Crystal, Symmetry, System, Theory, Result
cubic MoMnIrGe, F-43m, "+2% uniaxial strain along [001], other dimensions held", DFT-LDA, "orbital moment of the most magnetic element 0.066 μB; energy relative to the unstrained cell 5.809 meV/atom; uniaxial stress, positive in tension 6.776 GPa"
cubic NbCoNiAl, F-43m, -1.5% biaxial strain in the (001) plane, SOGGA11, "orbital moment of the most magnetic element 0.025 μB; energy relative to the unstrained cell 1.713 meV/atom; mean in-plane stress, positive in tension -1.083 GPa"
tetragonal MnCoFe₂, P4/mmm, +0.75% uniaxial strain along [001], DFT (PBEsol), "orbital moment of the most magnetic element 0.049 μB; energy relative to the unstrained cell 0.286 meV/atom; uniaxial stress, positive in tension 1.107 GPa"
bcc iron, Im-3m, -0.8% uniaxial strain along [111], DFT (PBEsol), "orbital moment of the most magnetic element 0.043 μB; energy relative to the unstrained cell 0.794 meV/atom; uniaxial stress, positive in tension -2.901 GPa"